First-principles data

tetragonal NdSrH$_5$ (space group I4$_1$md) was studied in r²SCAN, where its formation energy equals -0.65 eV per atom.

Sc5Ge4 (space group Pnma) was studied in r²SCAN, where its formation energy equals -0.93 eV per atom.

Within r²SCAN, SrSiO3 (space group Pna21) is found to have a formation energy of -3.20 eV per atom. In experiments on SrSiO3 (C2/c), the formation enthalpy is -1633.9 kJ/mol (298 K).

Within r²SCAN, tetragonal Rh$_2$NiTa (space group P4/mmm) is found to have a formation energy of -0.56 eV per atom.

PbMg6O8 (space group Fm-3m) was studied in r²SCAN, where its formation energy equals -2.46 eV per atom.

cubic RhCs$_3$H$_6$ (space group Fm$\bar{3}$m) was studied in r²SCAN, where its formation energy equals -0.39 eV per atom.

tetragonal Pd$_9$Hf$_2$Ca (space group P4/mmm) was studied in r²SCAN, where its formation energy equals -0.79 eV per atom.

tetragonal BiPd$_{15}$Mg$_4$ (space group P4/mmm) was studied in r²SCAN, where its formation energy equals -0.42 eV per atom.

Within r²SCAN, monoclinic Pb$_4$O$_9$P$_2$ (space group P2$_1$/c) is found to have a formation energy of -1.97 eV per atom.

Within r²SCAN, monoclinic Nb$_5$Sr$_{10}$O$_{14}$N$_5$ (space group C2/m) is found to have a formation energy of -2.55 eV per atom.

Within r²SCAN+rVV10, triclinic C$_{30}$H$_{22}$Cl$_2$N$_2$O$_4$Pt (space group P$\bar{1}$) is found to have a formation energy of -0.14 eV per atom.

hexagonal ordered Nb$_2$In$_{0.5}$Al$_{0.5}$C (space group P$\bar{6}$m2) was studied in r²SCAN, where its formation energy equals -0.56 eV per atom.